DFT results

Formula & Symmetry & Case & Functional & Work function Φ [eV] & lab value \\
\hline
(210)-oriented cubic perovskite NbBaO3 surface & Pm-3m & - & DFT-r2SCAN & 2.13 & - \\
(10-12)-oriented Ti2ZrN3 surface & P-3m1 & - & DFT-r2SCAN & 2.50 & - \\
(10-14)-oriented HfAcN2 surface & R-3m & - & DFT-r2SCAN & 1.82 & - \\
(511)-oriented Cd12As7Te2 surface & C2/m & - & DFT-r2SCAN & 5.22 & - \\
(10-14)-oriented La4CaO2N3 surface & R-3m & - & r²SCAN+rVV10 & 2.49 & - \\
Rh5Bi8 & P-1 & (101) surface & DFT-r2SCAN & 4.21 & - \\
(001)-oriented B33 CuZr surface & - & - & DFT-r2SCAN & 3.87 & - \\
(301)-oriented NiZr3 surface & Pnma & NSP calculation & DFT-r2SCAN & 3.56 & - \\
(0001)-oriented Nb2AlLiTeSe3Cl3 surface & R3 & - & r²SCAN+rVV10 & 5.39 & - \\
(013)-oriented Nb2N3 surface & Fddd & - & DFT-r2SCAN & 3.93 & - \\
(111)-oriented Pd7B4 surface & C2/c & - & DFT-r2SCAN & 4.49 & - \\
(10-12)-oriented ZnTi2O surface & P63/mmc & - & DFT-r2SCAN & 3.50 & - \\
(114)-oriented CdAu6Pd surface & I4/mmm & - & DFT-r2SCAN & 4.96 & - \\
(10-10)-oriented Ga2Hf2N surface & P63/mmc & - & DFT-r2SCAN & 3.95 & - \\
(11-20)-oriented Zr2Th surface & P6/mmm & - & DFT-r2SCAN & 3.71 & - \\
(110)-oriented VNb11Si11B surface & Imm2 & - & DFT-r2SCAN & 4.40 & - \\
(001)-oriented Al2GaIr4NaGe surface & P4/nmm & - & r²SCAN+rVV10 & 2.73 & - \\
(219)-oriented Re2W4NbTa2 surface & I4/mmm & - & DFT-r2SCAN & 4.16 & - \\
(110)-oriented Cu2RuTi2 surface & I4/mmm & - & DFT-r2SCAN & 4.63 & - \\
(061)-oriented Hg2Au2Pd4Sb surface & Cmmm & - & DFT-r2SCAN & 4.49 & - \\
(210)-oriented IrVSi surface & F-43m & - & DFT-r2SCAN & 4.47 & - \\
(013)-oriented Sc4CaO6 surface & Cmcm & - & DFT-r2SCAN & 3.44 & - \\
(010)-oriented AlZrSc3Si2Te surface & Cmcm & - & r²SCAN+rVV10 & 4.02 & - \\
(10-10)-oriented α-titanium surface & P63/mmc & - & DFT-r2SCAN & 3.87 & Ti (P63/mmc): work function = 4.3 eV (typical literature value) \\